Calculated properties

PBEsol run on SbTe5 (space group P2/m) finished: frequency of the lowest Γ-point optical mode (negative values denote imaginary frequencies) = 20.19 1/cm
r2SCAN+rVV10 run on GaTa2Si (space group R3m) (remark: doubtful: it includes the strain energy of another functional's geometry) finished: heat of formation = 0.01 eV atom⁻¹
PET-OMat-S (machine-learned potential) run on Hg6S2SeTe3 (space group P3m1) finished: atomic volume = 32.5 Å³ per atom
PBEsol run on zinc telluride, under uniaxial strain of +0.8% in the [111] direction (remark: doubtful) finished: total (electronic + ionic) dielectric constant = 11.6; vs lab value: unstrained ZnTe (zincblende, F-43m): static permittivity 10.1 (single crystal)
DD-RSH-CAM run on ordered Cd0.5Hg0.25Zn0.25Se (space group P3m1), in the unit cell of Cd2HgZnS4 finished: theoretical energy gap = 1.76 eV
LDA run on NiSrSi2 (space group R-3m) finished: ρλ perpendicular to the c-axis = 14.91 10⁻¹⁶ Ω m², bulk resistivity × MFP, c direction = 24.69 10⁻¹⁶ Ω m²
r²SCAN run on sodium disulfide (space group P-6m2) finished: theoretical smallest direct gap = 1.768 eV
evGW0@r2SCAN run on InCuSr2O3Te (space group P4/nmm) finished: theoretical smallest direct gap = 1.070 eV